DFT results

With r2SCAN+rVV10, we obtain for Au₂BaSiTe₄ (I222, No. 23) (at 300 kelvin) a lattice thermal conductivity along the a axis within a single 100 nm grain of 0.69 W/(m K), a κL along b in a single 100 nm grain of 0.29 W/(m K) and a lattice thermal conductivity along the c axis within a single 100 nm grain of 0.51 W/(m K).
With r2SCAN meta-GGA, we obtain for Ti2Sn3O10 (Cmm2) an upper limit of the energy barrier to polarisation reversal of 413 meV per atom and an excess energy of the non-polar reference phase over the polar crystal of 340 meV per atom.